Computed values

PBEsol gives the (100) surface of TiSiSb [P4/nmm, #129] (5.4 Å thick) a work function of 4.3 eV.

HSE06 gives FeAuZn [P4/nmm, #129] a calculated band gap of 0.0 eV.

HISS predicts that a chlorine dopant on an iodine site (ClI) in a sheet of ordered AuBr<sub>0.5</sub>I<sub>0.5</sub> (1 in every 9 substituted) (remark: doubtful) has an electron affinity of 2.5 eV.

HSE06 predicts that the (110) surface of Zn<sub>2</sub>OS [I-42d, #122] (8.7 Å thick) has a calculated smallest direct gap of 2.885 eV.

PBEsol predicts that the (010) surface of Cd<sub>2</sub>HgS<sub>2</sub>Se [Imm2, #44] (6.3 Å thick) has an ionization energy of 5.5 eV.

BEEF-vdW gives a neutral lanthanum-on-silver antisite (LaAg) (16-fold site) in LaAg<sub>5</sub> [F-43m, #216] (periodic cell with 24 atoms) a density of states within about 0.4 eV of the Fermi level of 0.612 states/eV per atom.

r²SCAN gives MgLaPd<sub>2</sub>Ge<sub>2</sub> [P-3m1, #164] a lattice constant a of 4.351 Å, a lattice constant c of 7.125 Å, a density of 7.410 g/cm³, a mean distance to the nearest neighbour of 2.696 Å and a shortest distance between two atoms of 2.560 Å.

r²SCAN predicts that a neutral titanium-site vacancy (v<sub>Ti</sub>) in Zr<sub>2</sub>Ti<sub>2</sub>VC<sub>5</sub> [R-3m, #166] (periodic cell with 40 atoms) has a density of states within about 0.4 eV of the Fermi level of 0.268 states/eV per atom.

PET-OMat-S (machine-learned potential) predicts that Hf<sub>8</sub>Co<sub>4</sub>Cu<sub>3</sub>Rh [I4/mmm, #139] has a shear modulus (Hill average) of 36.16 GPa, a Young's modulus (Hill average) of 99.98 GPa, a highest zone-centre vibration of the computed cell of 175.3 cm⁻¹, an energy of mixing from Hf2CoRh and Hf2CoCu in the P4/mmm structure of 0.972 meV/atom, a Poisson's ratio (Hill average) of 0.382 and a longitudinal speed of sound in a polycrystal of 3.911 km/s.

MS1 gives a neutral oxygen-site vacancy (v<sub>O</sub>) (1-fold site) in SrGeV<sub>2</sub>O<sub>8</sub> [P-3, #147] (36-site supercell, all Δμ = 0 relative to the elemental phases) (remark: doubtful: it includes the strain energy of another functional's geometry) a formation energy of 3.8 eV.

BLYP predicts that Ru substituting for Co (site 2 of 2) in CaCo2P2 [P3221] (1 in 12) (remark: doubtful: it includes the strain energy of another functional's geometry) has a substitution energy of 0.2 eV.

TASK gives MnFe3 [P63/mmc] a density of states within about 0.4 eV of the Fermi level of 0.792 states/eV per atom, a spin polarisation near the Fermi level of -65.95 % and a largest spin moment on one atom of 3.348 μB.